First-principles data

formula  symmetry  system  theory  remark  result
a Si dangling bond (backed by one Ge, one O and one Si) near the interface of HfO2/SiO2 on Si0.75Ge0.25(001) strained to Si  -  0.6 Å into the Si0.75Ge0.25 from interface 1, the upper (001) face of Si0.75Ge0.25 against SiO2, total charge 0, reaction: Si-H + NH3 → Si-NH2 + H2  RPBE  one path at one site in one model; an end point may not be fully relaxed; not checked against measurements  initial-state energy E_IS referenced to the isolated neutral passivated dangling bond and NH3(g) -1.25 eV; transition-state energy E_TS referenced to the isolated neutral passivated dangling bond and NH3(g) 2.49 eV
cobalt disilicide (CoSi2)  Fm-3m, #225  copper atom occupying a cobalt lattice site  PBEsol on r²SCAN geometries  not checked against measurements  E_sol(Cu), μ_Cu = E_bulk(Cu), μ_Co = E_bulk(Co) 1.34 eV
monoclinic gallium oxide  -  tungsten interstitial defect  r2SCAN meta-GGA  the spin is unsure; a lower state may be missing  unpaired-electron count n_unp at a net charge of +6 0.0; unpaired-electron count n_unp at a net charge of +5 1; unpaired-electron count n_unp at a net charge of +4 2; unpaired-electron count n_unp at a net charge of +3 1; unpaired-electron count n_unp at a net charge of +2 2; on-site magnetic moment of W in the +5 charge state, integrated over the PAW sphere 0.86 μ_B
the gas-phase ion-pair formation e⁻ + SiH3Cl → SiH2Cl⁺ + H⁻ + e⁻  -  -  ωB97M-V//ωB97X-D3(BJ)  not checked against measurements  thermodynamic energy threshold E_thr at 0 K 10.90 eV
Cl + Cu system (two neutral atoms in free space)  -  lowest electronic state found, positive if the Cu end is positive  scalar-relativistic r²SCAN  -  dipole at 1.8 Å internuclear separation 3.79 D
wurtzite AlN co-doped with Ca (16.7% of cation sites) and Ti (16.7% of cation sites)  -  (0001) film at +1% biaxial strain, one quasi-random Al32Ca8Ti8N48 cell  r2SCAN meta-GGA  the same calculation in r2SCAN+rVV10 missed its lab check  thickness-mode electromechanical coupling coefficient kt² 8.8 %
HfO2-on-germanium system with (001) substrate orientation  -  O atom (bonded to 1 Ge at 1.74 Å and 2 Hf at 2.18 to 2.20 Å; 1.1 Å into the amorphous HfO2 from the interface) in a stack  PBEsol ΔSCF on HSE06 geometries  atoms' shifts narrowly missed their lab check; one small model of the interface  O 1s core-electron binding energy shift (ΔCEBE), with the a-HfO2 interior average set to zero 0.67 eV; ΔE_B(O 1s, initial state) relative to the amorphous HfO2 interior mean 0.91 eV; final-state term of ΔE_B(O 1s) relative to the mean line inside the a-HfO2 -0.24 eV
a C dangling bond (backed by three Si) near the interface of SiO2 on the polar faces of 4H-SiC  -  0.8 Å into the 4H-SiC from interface 2, the C face, (000-1), of 4H-SiC against SiO2, total charge 0, reaction: C-H + HCl → C-Cl + H2  HSE06 hybrid DFT  one path at one site in one model; not checked against measurements  initial-state energy E_IS referenced to the isolated neutral passivated dangling bond and HCl(g) 0.39 eV; transition-state energy E_TS referenced to the isolated neutral passivated dangling bond and HCl(g) 6.85 eV; ΔE of the final state (reference: passivated site alone at q = 0 and free HCl) 2.89 eV; reaction energy from isolated reactants to isolated products 2.76 eV